C15 Co2Nb (+1% isotropic strain within the (001) plane) was studied in PBEsol (remark: without LO-TO splitting), where its ω_max(Γ) equals 359 1/cm. Within PBEsol, Hf3PdRu2 in P4/mmm is found to have a mean atomic volume of 16.9 Å³ per atom. Within PBEsol+SOC, L10 InMg is found to have a DOS near EF (about ±0.2 eV) of 0.398 states/eV per atom. N4O2TiZr3 in Amm2 was studied in r2SCAN, where its density equals 4.035 g/cc, its average nearest-neighbor distance equals 1.966 angstrom, its length of lattice vector a equals 5.585 angstrom, its unit-cell parameter b equals 5.587 angstrom, its unit-cell edge length c equals 10.80 angstrom and its mean interatomic distance between zirconium and its 5 nearest neighbouring atoms equals 2.109 angstrom.